When a neutral P vacancy (site 3 of 3) in In4Al3P3As4 (space group P1) (42-atom cell) is calculated with HSE06, the calculated gap between the highest occupied and lowest unoccupied levels is 0.000 eV.
We ran HSE06 on vanadium on the W site in MoWSTe3 (space group No. 8) (1 in 4) and found that its calculated gap between the highest occupied and lowest unoccupied levels is 0.133 eV.
We ran WC on Zn on the Al site in Al2Ga2N3P (space group No. 35) (1 in 8) and found that its calculated gap between the highest occupied and lowest unoccupied levels is 0.000 eV.
When a neutral Mo antisite on the Te site (next to 3 Mo) in Mo3WS4Te4 (space group No. 25) (24-atom cell) is calculated with r2SCAN+rVV10, the calculated gap between the highest occupied and lowest unoccupied levels is 0.000 eV.
When a neutral Pb vacancy defect (site 4 of 4) in Pb7Se5Te2 (space group No. 12) (42-atom cell) is calculated with HSE06, the calculated gap between the highest occupied and lowest unoccupied levels is 0.000 eV.
When Ge substituting for Ga in AgCd2GaTe4 (space group I-42m) (1 in 4) is calculated with optB88-vdW, the calculated gap between the highest occupied and lowest unoccupied levels is 0.000 eV.
We ran HSE06 on a neutral Sb vacancy defect in Al3Ga2P3Sb2 (space group No. 44) (30-atom cell) and found that its calculated gap between the highest occupied and lowest unoccupied levels is 0.000 eV.
We ran HSE06 on Al3CuNb2 (space group No. 166) and found that its calculated gap between the highest occupied and lowest unoccupied levels is 0.000 eV.